We ran HSE06 hybrid DFT on Ca2YNbO6 (space group P21/c, monoclinic) and found that its theoretical energy band gap is 5.04 eV.